## BaNi2As4 (space group I4/mmm)
r2SCAN results
CIELAB lightness L*: 74
CIELAB a* (+ red, − green): 2
CIELAB b* (+ yellow, − blue): 8
C*: 9

## La2RhCuZn4 (space group Amm2)
r2SCAN results
CIELAB lightness L*: 80
CIELAB a* (+ red, − green): -4
CIELAB b* (+ yellow, − blue): 1
C*: 4

## ScWB$_{4}$ (scandium tungsten boride) (space group P6/mmm)
r2SCAN results
CIELAB lightness L*: 79
CIELAB a* (+ red, − green): 1
CIELAB b* (+ yellow, − blue): 2
C*: 2

## CaAu2Zn3 (space group P6/mmm)
r2SCAN results
CIELAB lightness L*: 87
CIELAB a* (+ red, − green): 1
CIELAB b* (+ yellow, − blue): 10
C*: 10

## tricopper silicide (space group Fm$\bar{3}$m)
r2SCAN results
CIELAB lightness L*: 74
CIELAB a* (+ red, − green): -5
CIELAB b* (+ yellow, − blue): -8
C*: 10

## ScPt7Ge2 (space group I4/mmm)
r2SCAN results
CIELAB lightness L*: 81
CIELAB a* (+ red, − green): 0.00
CIELAB b* (+ yellow, − blue): -2
C*: 2

## Sr$_{2}$Pd$_{4}$Ge$_{3}$Bi (space group P$\bar{4}$m2)
r2SCAN results
CIELAB lightness L*: 83
CIELAB a* (+ red, − green): -3
CIELAB b* (+ yellow, − blue): 24
C*: 24

## intermetallic La$_{8}$Mg$_{2}$Ag (space group C2/m)
r2SCAN results
CIELAB lightness L*: 87
CIELAB a* (+ red, − green): -2
CIELAB b* (+ yellow, − blue): 4
C*: 5

## intermetallic La$_{2}$NiSn$_{3}$ (space group Cm)
r2SCAN results
CIELAB lightness L*: 77
CIELAB a* (+ red, − green): 2
CIELAB b* (+ yellow, − blue): 3
C*: 4

## YMo$_{6}$Te$_{8}$ (yttrium molybdenum telluride) (space group R$\bar{3}$)
r2SCAN+rVV10 results
CIELAB lightness L*: 73
CIELAB a* (+ red, − green): -2
CIELAB b* (+ yellow, − blue): 0.00
C*: 2

## W5RhIr4 (space group P4/mmm)
r2SCAN results
CIELAB lightness L*: 81
CIELAB a* (+ red, − green): -1
CIELAB b* (+ yellow, − blue): -1
C*: 1

## ZrIrIn (space group Pnma)
r2SCAN results
CIELAB lightness L*: 76
CIELAB a* (+ red, − green): 3
CIELAB b* (+ yellow, − blue): -2
C*: 3

## intermetallic La$_{2}$YCu$_{2}$ (space group P4/mbm)
r2SCAN results
CIELAB lightness L*: 80
CIELAB a* (+ red, − green): 0.00
CIELAB b* (+ yellow, − blue): 7
C*: 7

## ThPa$_{2}$O$_{6}$ (thorium protactinium oxide) (space group P$\bar{3}$m1)
r2SCAN results
CIELAB lightness L*: 31
CIELAB a* (+ red, − green): 11
CIELAB b* (+ yellow, − blue): -8
C*: 14

## Sr2BiF8 (space group Immm)
r2SCAN results
CIELAB lightness L*: 28
CIELAB a* (+ red, − green): 4
CIELAB b* (+ yellow, − blue): 1
C*: 4

## intermetallic Pd$_{2}$Au$_{2}$Zn$_{5}$ (space group P$\bar{1}$)
r2SCAN results
CIELAB lightness L*: 84
CIELAB a* (+ red, − green): 5
CIELAB b* (+ yellow, − blue): 12
C*: 13